DFT results

Crystal, Symmetry, System, Functional, Remark, Result, expt.
monoclinic Co5 Pd1 V4, "Cm, #8", -, r2SCAN, doubtful: it includes the strain energy of another functional's geometry, V2Co3–V2Pd3 mixing energy (Cmcm endmembers as reference) 3.537 meV per atom, -
tetragonal Ag1 Au5 Sb1, "P4/mmm, #123", "substitutional As on the Sb site, 1 in 4", vdW-DF2, -, "near-Fermi-level density of states (DOS, window half-width ≈ 0.4 eV) 0.358 states/eV per atom", -
orthorhombic B1 Ga3 Mo3, "Imm2, #44", -, r2SCAN, -, mean nearest-neighbour (NN) distance of gallium for a coordination number of 2 2.307 Å, -
trigonal S5 Se3 V1 W3, "P3m1, #156", "neutral vacant Se site (site 1 of 3), 36-atom cell", BEEF-vdW, -, "near-Fermi-level density of states (DOS, window half-width ≈ 0.4 eV) 0.175 states/eV per atom; DOS spin polarization near EF -9.57 %; cell spin magnetic moment 0.979 Bohr magnetons; largest on-site spin moment 0.310 Bohr magnetons", -
monoclinic Nb1 S3 Se1 W1, "P2_1/m, #11", -, rVV10, -, lowest ω_opt(Γ) (< 0 if imaginary) 20.41 cm⁻¹, -
orthorhombic Pb4 Se2 Sn1 Te3, "Imm2, #44", -, LDA, doubtful: the gap is so narrow that the bands may be inverted, average electron effective mass 0.11 m0, -
cubic Mn1 Ni2 Zn1, "Fm-3m, #225", "neutral antisite Ni on the Mn sublattice, 32-atom cell", r²SCAN+rVV10, -, "near-Fermi-level density of states (DOS, window half-width ≈ 0.4 eV) 0.396 states/eV per atom; DOS spin polarization near EF -17.46 %; cell spin magnetic moment 36.37 Bohr magnetons; largest on-site spin moment 3.727 Bohr magnetons", -
rhombohedral Al1 Cu1 Se2, "R3m, #160", "substitutional Zn on the Al site, 1 in 7", MS1, -, "near-Fermi-level density of states (DOS, window half-width ≈ 0.4 eV) 0.155 states/eV per atom", -
tetragonal Ti1 V3, "P4/nmm, #129", -, MEAM (force field), -, lowest ω_opt(Γ) (< 0 if imaginary) 93.31 cm⁻¹, -
hexagonal Al1 Mg1 Zr1(10-10) surface, "P-62m, #189", 6.8 Å film, WC, -, vacuum work function 3.41 eV, -
orthorhombic Co1 Ge1 U1(010) surface, "Pnma, #62", 4.3 Å film, PBEsol+SOC, -, surface energy σ 1.54 J/m^2, -
Pt5Se6Te4, P-1, "neutral Pt vacancy (next to 6 Te), 30-atom cell", LDA, -, "near-Fermi-level density of states (DOS, window half-width ≈ 0.4 eV) 0.370 states/eV per atom", -
monoclinic As6 Ga7 P1, "Cm, #8", "neutral vacant Ga site (site 2 of 7), 28-atom cell", HSE06, -, calculated maximum gap around the Fermi energy 1.253 eV; calculated energy of the lowest unoccupied state relative to the highest occupied state 0.000 eV, -
monoclinic Au1 Li1 P2, "C2/m, #12", -, PET-OMat-S (machine-learned potential), -, "modulus of rigidity (Hill average) 22.97 GPa; Young's modulus (Voigt–Reuss–Hill average) 57.20 GPa; polycrystalline Poisson's ratio ν (Hill average) 0.245; longitudinal sound velocity vl (polycrystalline) 3.484 km s⁻¹; speed of sound (shear waves, polycrystal) 2.025 km s⁻¹; Debye temperature derived from elastic moduli 247.7 K", -
tetragonal Ir9 Ni1 Ti2, "P4/mmm, #123", -, rMS-RPBEl, -, "near-Fermi-level density of states (DOS, window half-width ≈ 0.4 eV) 0.929 states/eV per atom", -
Sr3SeTe2, P-3m1, "neutral Se vacancy, 24-atom cell, from the pure elements", HSE06, doubtful: it includes the strain energy of another functional's geometry, E_f 4.91 eV, -
tetragonal Cu2 O1(101) surface, "P4_32_12, #96", 7.0 Å film, vdW-DF2, "doubtful: the cells may differ in a second way, such as a distortion that only some of them made, so their differences needn't come from the stated change", conduction band minimum below the vacuum level 4.93 eV, "Cu2 O1 (cuprite, Pn-3m): electron affinity = 3.3 eV (approximate)"
tetragonal Mg1 O2 Zn1(100) surface, "P-4m2, #115", 8.1 Å film, HSE06, -, conduction band minimum below the vacuum level 2.99 eV, -
monoclinic La1 Te3 Zr1(100) surface, "C2/m, #12", 12.6 Å film, N12, -, "near-Fermi-level density of states (DOS, window half-width ≈ 0.2 eV) 0.702 states/eV per atom", -
hexagonal Ca1 Pd6 Y1, "P-6m2, #187", -, HSE06, -, "near-Fermi-level density of states (DOS, window half-width ≈ 0.4 eV) 0.299 states/eV per atom", -
LaPdGaAl, R3m, "(11-20) surface, 6.4 Å film", PET-OMAD-S (machine-learned potential), -, surface energy σ 1.18 J/m^2, -
tetragonal Cs1 K1 S1, "P4/nmm, #129", "neutral vacant K site, 24-atom cell", RS-DDH, -, cell spin magnetic moment 1 Bohr magnetons; largest on-site spin moment 0.223 Bohr magnetons, -
Y2Ge, P31m, "As substituting for Ge (site 2 of 2), 1 in 9", MS-PBEl, doubtful: it includes the strain energy of another functional's geometry, substitution energy E_sub -0.86 eV, -
In2CuMnS4, I-42m, "neutral S vacancy, 32-atom cell, from the pure elements", r²SCAN+rVV10, -, E_f 1.05 eV, -